Simulation summary

PtPdGeSi (Pm), -1% [100] uniaxial strain; LDA; computed band gap 0.00 eV
RbNaHI (P4mm), -1% [001] uniaxial strain; GW (G0W0@LDA); computed lowest direct band-gap energy E_dir 5.639 eV
Ca2BiTaO6 (I4/m), pressurized to 10 GPa; MACE-MPA-0 (machine-learned potential); volume per atom 13.6 Å³ per atom
ZnTe (zinc telluride), ε_biax = -1% in the (111) plane; PBE; computed band gap 1.10 eV; vs observed: unstrained ZnTe (cubic, F-43m): band gap = 2.26 eV (300 K)
ordered Sn0.5Si0.5O2 (P-421m); PBE; ε(0) 17.3
chalcopyrite NaPN2, ε_biax = -1.6% in the (001) plane; PBE; strain energy 3.599 meV atom⁻¹; mean in-plane normal stress in the tension-positive convention -3.347 GPa
orthorhombic diruthenium trisilicide, shear strain of +5.4% between the [001] and [100] directions; PBEsol; average distance from each atom to its closest neighbor 2.346 Å; shortest Si–neighbor distance in the first coordination shell 2.308 Å; longest Si–neighbour distance in the first coordination sphere 2.866 Å
SrAl2HfO6 (R32); PBEsol (remark: doubtful); directionally averaged hole effective mass (harmonic mean) 1.905 m_e